Computed values

r2SCAN ΔSCF on r2SCAN+rVV10 geometries gives a surface Ti atom (bonded to 5 O, and to O of the adsorbate; 1.5 Å below the adsorbate-free surface's top heavy atom) beside the adsorbed product of the step O-TiCl3* + H2O → O-TiCl2(OH)* + HCl (earlier: TiCl4 binds at O-H and loses Cl as HCl) on hydroxylated anatase TiO2(001) at a terminal OH coverage of 4.7 nm⁻² (at a coverage of 0.78/nm²) (remark: its lab check passed, but had no case like this; the real surface's full reconstruction is left out; the product may have lower forms; less sure for a transition metal in a compound) a core-level Ti 2p3/2 binding-energy shift (relative to the substrate's own line) of 0.07 eV, an initial-state part of the Ti 2p3/2 shift (relative to the substrate's own line) of -0.02 eV and a final-state (screening) part of the Ti 2p3/2 shift (relative to the substrate's own line) of 0.09 eV.
B2GP-PLYP-D3(BJ)//ωB97X-D3(BJ) gives dissociative electron attachment to gas-phase HfHCl3 yielding H⁻ and HfCl3 (remark: not checked against measurements) a thermochemical threshold energy at 0 K of 2.68 eV.
transition-state theory with Eckart tunneling on r2SCAN-D4//ωB97X-D3(BJ) gives the gas-phase ligand exchange MoOCl3 + SiH3N(CH3)2 → MoO(N(CH3)2)Cl2 + SiH3Cl (remark: not checked against measurements; overstated, as the saddle lies below the reactants) a log10 of the rate constant in cm³ molecule⁻¹ s⁻¹ (100 °C, high-pressure limit) of -13.2, a log10 of the rate constant in cm³ molecule⁻¹ s⁻¹ (200 °C, high-pressure limit) of -13.8, a log10 of the rate constant in cm³ molecule⁻¹ s⁻¹ (300 °C, high-pressure limit) of -14.1 and a log10 of the rate constant in cm³ molecule⁻¹ s⁻¹ (400 °C, high-pressure limit) of -14.4.
HSE06//r2SCAN+rVV10 gives the removal of one surface atom as H2O(g) on HF/MgO(100) (5.7 molecules nm⁻² adsorbed on the clean surface) (1.41 nm² supercell) (remark: not checked against measurements; a rebuilt layer, which a real surface needn't reach; an upper bound) a removal energy (at the easiest site found, with any ligands taken from the surface) of 3.45 eV.
DFT (r2SCAN) predicts that a free-standing 1.83 nm thick (110) film of aluminum (No. 225) (thickness of 13 atomic planes) (remark: this method missed its lab check on elements' work functions) has a work function of 4.11 eV.
harmonic transition-state theory on optB88-vdW//rev-vdW-DF2 predicts that the reaction CNH* → NH* + C* on Si-terminated TiSi(210) (axes b < c < a) (remark: the same calculation in rev-vdW-DF2 missed its lab check on barriers; the surface itself rearranges) has a log10 of the backward rate constant in s⁻¹ (300 °C, per site at unit coverages) of -3.1.
r2SCAN+rVV10 predicts that the 180° DW on (100) in o-ZrO2 (Pca21) (tetragonal pattern, in-register polar layers, +2% biaxial strain perpendicular to the polar axis) (remark: not checked against measurements) has a wall energy of 166.1 mJ/m², a barrier for the whole wall to move one step (with oxygen staying in its cation tetrahedron) of 74.2 mJ/m², a change in polarization across the wall (with oxygen staying in its cation tetrahedron) of 91.0 μC/cm² and an expansion across the wall of 6 pm.
DFT (r2SCAN) predicts that a Mg_i center in c-boron phosphide (charge state +2) has a distance from Mg to B (the 4 nearest B) of 2.09 Å, a stretching force constant between Mg and B (the 4 nearest B) of 8.7 eV/Å², a distance from Mg to P (the 6 nearest P) of 2.39 Å and a stretching force constant between Mg and P (the 6 nearest P) of 6.8 eV/Å².
B2GP-PLYP-D3(BJ)//ωB97X-D3(BJ) gives the gas-phase ion-pair formation e⁻ + CF3CF=CHF → CF3CCHF⁺ (rearranged) + F⁻ + e⁻ (parent molecule: (Z)-1,2,3,3,3-pentafluoropropene) (remark: not checked against measurements) a thermochemical threshold energy at 0 K of 9.50 eV.
hybrid DFT (HSE06) gives a Cu_Hf center in monoclinic hafnium oxide (charge +1, spin 1, about C1 symmetry, nucleus: O with 3 Hf at 2.07 to 2.17 Å and 1 O at 2.30 Å, 4.97 Å from the atom with the most spin) (remark: a lower, rearranged state exists; the ground state is unsure) an isotropic ¹⁷O hyperfine coupling a of -21.9 MHz, an axial ¹⁷O hyperfine coupling b (A∥ = a + 2b) of -19.3 MHz, a quadrupole coupling eQVzz/h of ¹⁷O of -3.07 MHz, a field-gradient asymmetry η of 0.36, a net spin on the atom (in its Voronoi cell) of 0.227 electrons and a net s spin on the atom (in its PAW sphere) of 0.007 electrons.
RPBE//rev-vdW-DF2 predicts that Cl adatom layer on the (111) face of nickel (supercell area of 0.85 nm²) (remark: not checked against measurements) has a mean formation energy per adsorbate (9.4 per nm², against Cl2(g)) of -1.27 eV, a mean formation energy per adsorbate (10.6 per nm², against Cl2(g)) of -1.09 eV and a mean formation energy per adsorbate (13.0 per nm², against Cl2(g)) of -0.50 eV.
hybrid DFT (HSE06) predicts that an O atom (bonded to 2 Si at 1.61 to 1.64 Å with an angle of 165°; 1.6 Å from the defect's centre; 0.3 Å into the amorphous SiO2 from the interface) at a Si dangling bond (backed by two Si and one O) (charge 0; spin moment 1 μB; 0.8 Å into the Si from the interface) in a stack of SiO2 on Si(001) under 1.5% biaxial tension (remark: one small model of the interface) has an intrinsic-atomic-orbital (IAO) charge of O (ground state) of -0.90 e.
ωB97M(2)//PBE0-D3(BJ) predicts that the gas-phase reaction SiI3OH → SiI2O + HI (remark: not checked against measurements) has a reaction enthalpy at 298 K of 240.7 kJ/mol.
RPBE on rescaled rev-vdW-DF2 geometries predicts that Ta_Mo in MoSi2(112) (tetragonal, Si-terminated, site depth 5.0 Å) (remark: the same calculation in rev-vdW-DF2 missed its lab check on pure metals) has a substitution energy (Ta taken from solid Ta, Mo returned to solid Mo) of 0.55 eV.
r2SCAN+rVV10 gives the reaction Ga-O + H2 → Ga-H + H-O of one molecule with one Ga-O bond in InGaZnO4 with an amorphous structure (at one 2.01 Å bond picked as typical, with the attacked Ga bonded to 5 O, and the leaving O to 2 Ga and 2 Zn at angles of 89°, 106° and 126° to the bond, in the product) (remark: a learned potential made the glass; other bonds change too; reducing the cations instead may be far more favourable) a Bader charge of the attacked Ga of 1.78 e, a Bader charge of the leaving O of -1.27 e, a Bader charge of the molecule's attacking H of -0.43 e and a Bader charge of the transferred H of 0.55 e.
B2GP-PLYP-D3(BJ)//ωB97X-D3(BJ) gives the gas-phase dissociative ionization e⁻ + Ti(NMe2)3 → Ti(NMe2)2 + NMe2⁺ + 2 e⁻ (remark: not checked against measurements; a ground state's spin is unsure; the ion is taken intact, though it has a lower isomer) a thermochemical threshold energy at 0 K of 12.47 eV.